DFT results

[PBEsol] SrPb2Bi (space group P4/mmm), biaxially strained by -1.6% in the (110) plane: lowest optical phonon at the zone centre (negative if imaginary) = 38.90 cm⁻¹
[WC] cubic boron arsenide (space group F-43m), uniaxial strain ε = +2% along [001]: energy relative to the unstrained cell = 3.989 meV/atom, uniaxial stress, positive in tension = 4.979 GPa
[LDA] Zr6CuSn (space group Pm-3): density of states within about 0.2 eV of the Fermi level = 0.638 states/eV per atom
[HSE06+D3] YOBr (space group R-3m): volume = 21 Å³ per atom